Computed values

r2SCAN+rVV10 run on BaTiO3 in the perovskite structure with 1 H_i and 1 Ti-site In per 8 f.u., lowest arrangement found, stress-free, space group P1 (remark: not checked against measurements) finished: maximum atomic displacement of O relative to its ideal position = 0.26 Å, average H bond length = 0.973 Å, shortest H bond length = 0.973 Å, effective CN of H atoms = 1
r2SCAN+rVV10 run on (001) superlattice composed of the perovskites SrTiO3 and SrZrO3, 3 and 1 cation planes in turn, stress-free, space group Pc (remark: not checked against measurements; its symmetry isn't settled) finished: maximum atomic displacement of O relative to its ideal position = 0.57 Å
r2SCAN+rVV10 run on rutile TiO2 with 1 B for Ti and 1 Ta for Ti in 16 formula units, lowest arrangement found, stress-free, space group P1 (remark: not checked against measurements; the rutile cell can't hold a distortion that may lower it) finished: maximum atomic displacement of O relative to its ideal position = 0.31 Å
r2SCAN+rVV10 run on BaZrO3 (perovskite, 8 f.u. cell, 4 Sn in place of Zr), one quasi-random cell, stress-free, space group P42/mmc (remark: not checked against measurements) finished: maximum atomic displacement of O relative to its ideal position = 0.02 Å